Simulation summary

r²SCAN run on YGa2 in P6/mmm finished: highest phonon energy = 35 meV
r²SCAN run on rock-salt HfN in Fm-3m finished: highest phonon energy = 66 meV
r²SCAN run on monoclinic MoO2 in P21/c finished: highest phonon energy = 93 meV
r²SCAN run on Hf3B4 in Immm finished: highest phonon energy = 91 meV
r²SCAN run on BaPd4B in Pnma finished: highest phonon energy = 70 meV
r²SCAN run on Y2Mg2Ru in I4/mmm finished: highest phonon energy = 30 meV
r²SCAN run on Sc3Cu4Ge2Si2 in Immm finished: highest phonon energy = 49 meV
PBEsol on HSE06 bands run on phenacite-type Ge3N4, electrons in the conduction band finished: highest phonon energy = 115 meV